Simulation summary

amorphous ternary oxide containing indium and zinc in a mole ratio of 1 to 2, O atom (bonded to 2 In and 2 Zn; 2.69 Å from the defect) at an O vacancy with two H 4.1 and 4.2 Å away (charge 0; as two H on metals; the missing O was bonded to 4 In; the metals nearest to the vacant site are In at 2.3 Å, In at 2.6 Å, In at 2.6 Å, In at 2.8 Å and Zn at 3.0 Å); LAK on r2SCAN geometries (remark: such values missed their lab check; a learned potential made the glass); quadrupole coupling C_Q of ¹⁷O: 3.29 MHz
CoSi₂ (cobalt silicide) (#225), iridium atoms randomly occupying cobalt lattice sites, 12.1 per 100 lattice sites, or 36% of the Co sites; PBEsol (remark: a cell changed shape, which a film might not allow); shortest distance from Ir to the nearest Ir: 3.10 Å; shortest distance from Ir to the nearest Co: 3.21 Å; shortest distance from Ir to the nearest Si: 2.38 Å; shortest distance from Co to the nearest Co: 3.60 Å; shortest distance from Co to the nearest Si: 2.20 Å; shortest distance from Si to the nearest Si: 2.41 Å